{"formula": "4H-SiC", "sg": "P63mc", "case": "Ge on Si's site next to interstitial H, 4H polytype, charge 0, spin 1/2, on the quasi-cubic site of Si, about Cs symmetry, nucleus: C with 4 Si at 1.88 to 1.90 Å, 2.3 Å from the atom with the most spin", "xc": "HSE06", "remark": "this charge is never the stable one", "smallest-magnitude principal value of the ¹³C hyperfine tensor [MHz]": 12.3, "middle principal component of the carbon-13 HFC tensor (ordered by magnitude) [MHz]": 12.7, "¹³C hyperfine principal value A_zz (largest in magnitude) [MHz]": 26.6, "core spin-polarisation contribution to the ¹³C Fermi contact term [MHz]": -4.16}